[r2SCAN+rVV10] AuSb3S (P21/m): width of the energy range where the principal components of Re ε differ in sign = 0.00 eV, average interband dielectric loss factor ε″ over the 800–2500 nm band = 58
[DFT (r2SCAN)] CaIrIn (P-62m): width of the energy range where the principal components of Re ε differ in sign = 0.00 eV, average interband dielectric loss factor ε″ over the 800–2500 nm band = 37
[DFT (r2SCAN)] BaLa2In3 (P4/mmm, #123): width of the energy range where the principal components of Re ε differ in sign = 0.00 eV, average interband dielectric loss factor ε″ over the 800–2500 nm band = 34
[DFT (r2SCAN)] LaPd2In2 (P21/m): width of the energy range where the principal components of Re ε differ in sign = 0.00 eV, average interband dielectric loss factor ε″ over the 800–2500 nm band = 40
[DFT (r2SCAN)] SrNi2Sn2 (Fddd, #70): width of the energy range where the principal components of Re ε differ in sign = 0.00 eV, average interband dielectric loss factor ε″ over the 800–2500 nm band = 33
[DFT (r2SCAN)] Y2Cu3Si (Pmm2, #25): width of the energy range where the principal components of Re ε differ in sign = 0.00 eV, average interband dielectric loss factor ε″ over the 800–2500 nm band = 30
[DFT (r2SCAN)] PtInAl (Pnma, #62): width of the energy range where the principal components of Re ε differ in sign = 0.00 eV, average interband dielectric loss factor ε″ over the 800–2500 nm band = 47
[DFT (r2SCAN)] ScPd3Al2 (P4/mmm, #123): width of the energy range where the principal components of Re ε differ in sign = 0.00 eV, average interband dielectric loss factor ε″ over the 800–2500 nm band = 30
[DFT (r2SCAN)] Sr2Zn3Ga2 (C2/m, #12): width of the energy range where the principal components of Re ε differ in sign = 0.00 eV, average interband dielectric loss factor ε″ over the 800–2500 nm band = 31
[DFT (r2SCAN)] Y2Pd4InAl (P-3m1, #164): width of the energy range where the principal components of Re ε differ in sign = 0.00 eV, average interband dielectric loss factor ε″ over the 800–2500 nm band = 28
[DFT (r2SCAN)] YZn4 (I4/mmm, #139): width of the energy range where the principal components of Re ε differ in sign = 0.00 eV, average interband dielectric loss factor ε″ over the 800–2500 nm band = 31
[DFT (r2SCAN)] Ca2Zn4Ga3Ge (P-4m2, #115): width of the energy range where the principal components of Re ε differ in sign = 0.00 eV, average interband dielectric loss factor ε″ over the 800–2500 nm band = 23
[DFT (r2SCAN)] Zr2Pd2Ga3 (C2/m): width of the energy range where the principal components of Re ε differ in sign = 0.00 eV, average interband dielectric loss factor ε″ over the 800–2500 nm band = 34
[DFT (r2SCAN)] Sc2Ga3Sn3 (Pmmm): width of the energy range where the principal components of Re ε differ in sign = 0.00 eV, average interband dielectric loss factor ε″ over the 800–2500 nm band = 55
[DFT (r2SCAN)] LaZn9Ga3 (C2/m, #12): width of the energy range where the principal components of Re ε differ in sign = 0.00 eV, average interband dielectric loss factor ε″ over the 800–2500 nm band = 66
[DFT (r2SCAN)] MgRuGe (P4/nmm, #129): width of the energy range where the principal components of Re ε differ in sign = 0.15 eV, average interband dielectric loss factor ε″ over the 800–2500 nm band = 16
[DFT (r2SCAN)] Sr4Ir2In3 (C2/m, #12): width of the energy range where the principal components of Re ε differ in sign = 0.00 eV, average interband dielectric loss factor ε″ over the 800–2500 nm band = 28
[DFT (r2SCAN)] Zr6RuPd (I4/mmm, #139): width of the energy range where the principal components of Re ε differ in sign = 0.00 eV, average interband dielectric loss factor ε″ over the 800–2500 nm band = 47
[DFT (r2SCAN)] Sc3ZrAl2 (P4/mmm, #123): width of the energy range where the principal components of Re ε differ in sign = 0.00 eV, average interband dielectric loss factor ε″ over the 800–2500 nm band = 32
[DFT (r2SCAN)] BaAgGa2Sn (Imm2): width of the energy range where the principal components of Re ε differ in sign = 0.00 eV, average interband dielectric loss factor ε″ over the 800–2500 nm band = 30
[DFT (r2SCAN)] Y4Ni4Ga (C2/m, #12): width of the energy range where the principal components of Re ε differ in sign = 0.00 eV, average interband dielectric loss factor ε″ over the 800–2500 nm band = 41
[DFT (r2SCAN)] Zr2CrCo3 (R-3m, #166): width of the energy range where the principal components of Re ε differ in sign = 0.00 eV, average interband dielectric loss factor ε″ over the 800–2500 nm band = 48
[DFT (r2SCAN)] Y5Zn2Sb (I4/mcm, #140): width of the energy range where the principal components of Re ε differ in sign = 0.00 eV, average interband dielectric loss factor ε″ over the 800–2500 nm band = 37
[DFT (r2SCAN)] Na4CdTl3 (P-4m2): width of the energy range where the principal components of Re ε differ in sign = 0.00 eV, average interband dielectric loss factor ε″ over the 800–2500 nm band = 27
[DFT (r2SCAN)] Ba3Au2Zn4 (C2/m, #12): width of the energy range where the principal components of Re ε differ in sign = 0.00 eV, average interband dielectric loss factor ε″ over the 800–2500 nm band = 32
[DFT (r2SCAN)] BaInGa (P4/nmm, #129): width of the energy range where the principal components of Re ε differ in sign = 0.17 eV, average interband dielectric loss factor ε″ over the 800–2500 nm band = 17
[DFT (r2SCAN)] La5Ni2Ge (I4/mcm, #140): width of the energy range where the principal components of Re ε differ in sign = 0.00 eV, average interband dielectric loss factor ε″ over the 800–2500 nm band = 49
[DFT (r2SCAN)] Pd2ZnSi (Cmcm, #63): width of the energy range where the principal components of Re ε differ in sign = 0.00 eV, average interband dielectric loss factor ε″ over the 800–2500 nm band = 35
[DFT (r2SCAN)] Y2PtGe6 (Amm2, #38): width of the energy range where the principal components of Re ε differ in sign = 0.00 eV, average interband dielectric loss factor ε″ over the 800–2500 nm band = 41
[DFT (r2SCAN)] AgIn2GaSn (P4/nmm, #129): width of the energy range where the principal components of Re ε differ in sign = 0.00 eV, average interband dielectric loss factor ε″ over the 800–2500 nm band = 82
[DFT (r2SCAN)] LaAu4Ga4 (P42/nmc): width of the energy range where the principal components of Re ε differ in sign = 0.00 eV, average interband dielectric loss factor ε″ over the 800–2500 nm band = 47
[DFT (r2SCAN)] CaPd2SnSb (P4/nmm, #129): width of the energy range where the principal components of Re ε differ in sign = 0.00 eV, average interband dielectric loss factor ε″ over the 800–2500 nm band = 26